RuRhNi2 (I-4m2)
functional: r2SCAN
N(E) within ~0.2 eV of EF: 1.021 states/eV per atom
⟨vF⟩: 3.523 10⁵ m/s

CaCu2Zn2 (I4/mmm)
functional: BLYP
N(E) within ~0.2 eV of EF: 0.467 states/eV per atom

Y3Au2Zn (P4/mmm)
functional: r2SCAN+SOC
N(E) within ~0.2 eV of EF: 0.593 states/eV per atom

CaPd2Au4 (I4/mmm), (101) surface, 12.7 Å film
functional: PBEsol
remark: doubtful
N(E) within ~0.2 eV of EF: 0.327 states/eV per atom

RhCu2Al3 (P-3m1), (11-20) surface plane, thickness t = 8.4 Å
functional: SOGGA
remark: doubtful
N(E) within ~0.2 eV of EF: 0.358 states/eV per atom

Au5Cu4Ga2 (C2/m), (001) surface, 9.6 Å film
functional: r2SCAN-L
N(E) within ~0.2 eV of EF: 0.338 states/eV per atom

NbVMo3 (Cmcm), (001) surface plane, thickness t = 6.6 Å
functional: BEEF-vdW
N(E) within ~0.2 eV of EF: 1.130 states/eV per atom

Zr2N (P-3m1), (10-10) surface plane, thickness t = 8.5 Å
functional: v2-sregTM
N(E) within ~0.2 eV of EF: 1.239 states/eV per atom

AuCu2 (I4/mmm), (110) surface plane, thickness t = 4.3 Å
functional: PBEsol
N(E) within ~0.2 eV of EF: 0.352 states/eV per atom

TaW2Mo2 (R-3m)
functional: LDA
N(E) within ~0.2 eV of EF: 0.437 states/eV per atom

Ta3W3Mo (R3m), (11-20) surface plane, thickness t = 11.3 Å
functional: r2SCAN
N(E) within ~0.2 eV of EF: 0.692 states/eV per atom

MoCoNi2, (001) film, ~8 Å slab cut parallel to {0001} of the hexagonal parent structure, with Ir occupying the outermost Co sites
functional: r2SCAN
N(E) within ~0.2 eV of EF: 0.816 states/eV per atom